Calculated properties

Compound & Space group & Case & Functional & Strain energy E_s [meV atom⁻¹] & Longitudinal stress in uniaxial tension (+) or compression (−) [GPa] \\
\hline
Al2GaInN4 & No. 8 & -2.4% uniaxial strain along [010] & PBEsol & 5.780 & -6.469 \\